First-principles data

Within r²SCAN, cubic Nd2CuZn (space group #225) is found to have a formation energy of -0.22 eV per atom.

hexagonal ZrBeSi (space group #194) was studied in r²SCAN, where its formation energy equals -0.79 eV per atom.

cubic YAg2In (space group #225) was studied in GGA-PBE, where its formation energy equals -0.39 eV per atom.

Within r²SCAN, orthorhombic Cs3LiPb4 (space group #63) is found to have a formation energy of -0.36 eV per atom.

Within r2SCAN+U, monoclinic Cr2O3F (space group #9) is found to have a formation energy of -2.36 eV per atom.

Within r2SCAN+rVV10, K2BeZnAs2 (space group Pmmn) is found to have a formation energy of -0.56 eV per atom.

Within r²SCAN, rhombohedral NaYS2 (space group #166) is found to have a formation energy of -2.15 eV per atom.

Cs2Ag2F9 (space group I4/m) was studied in r²SCAN, where its formation energy equals -1.73 eV per atom.

Within r2SCAN+rVV10, orthorhombic RbBeP (space group #63) is found to have a formation energy of -0.35 eV per atom.

Within r2SCAN+rVV10, monoclinic TiPN3 (space group #15) is found to have a formation energy of -1.09 eV per atom.

Pb2PtBr6 (space group P21/c) was studied in r2SCAN+rVV10, where its formation energy equals -0.75 eV per atom.

tetragonal Mn3RhPt4 (space group #139) was studied in r²SCAN, where its formation energy equals -0.58 eV per atom.